First-principles data

## Ra3BaAs2 (space group P-3m1, No. 164)
r²SCAN results
density: 4.64 g/cm³
cohesive energy: 3.02 eV/atom

## MgGa3N3 (space group P3m1, No. 156)
HSE06 results
energy of formation: -0.53 eV/atom

## Ba3Pb2Se2 (space group R-3m, No. 166)
r2SCAN+rVV10 results
energy of formation: -1.63 eV/atom

## K2W2O7 (space group P2_1/c, No. 14)
DD-r2SCANH with spin-orbit coupling results
calculated band gap: 4.91 eV

## Ni5O2(OH)6 (space group Im-3m)
r²SCAN results
largest atomic moment: 1.58 μB
magnetisation: 0.00 T
lead of parallel spins over the best other order: -121 meV per magnetic atom

## Sc2(CN2)3 (space group C2/m)
r2SCAN+D4 results
density: 2.38 g/cm³
energy above competing phases: 8 meV/atom

## MgAuIn (space group F-43m, No. 216), compare: mixture
RPBE against the same mixture results
energy in RPBE above the mixture of its competing phases: 5 meV per atom

## RhHg2 (space group P4/mmm, No. 123)
isotropic Eliashberg theory in PBEsol results
superconducting temperature by isotropic Eliashberg theory: 0.0 K

## Li2Be(CN2)2 (space group I-42d, No. 122)
HSE06 results
electronic permittivity: 2.65
lowest optical vibration at Γ: 84 cm⁻¹
highest vibration at Γ, with the longitudinal shift: 2318 cm⁻¹

## LiMgSn4 (space group P4/mmm, No. 123)
PBE results
net moment: 0.00 μB/atom

## β-CdP2 (space group P43212)
r²SCAN results
energy of formation: -0.20 eV/atom

## Tl2Ge4O9 (space group P63/m)
r²SCAN results
net moment: 0.00 μB/atom

## NaSrP (space group P-62m, No. 189)
r²SCAN results
mean electron mass: 0.35 m_e

## Lu2SnC MAX phase
a learned potential, at 300 K with vibrations, on a structure that the potential relaxed and DFT didn't results
volume at 300 K with vibrations by a learned potential: 20.56 Å³ per atom

## HfMo2O8 (space group P4/nnc, No. 126)
PBE0 results
net moment: 0.00 μB/atom

## MgSeI6 (space group P312, No. 149)
HSE06 results
calculated least direct gap: 1.95 eV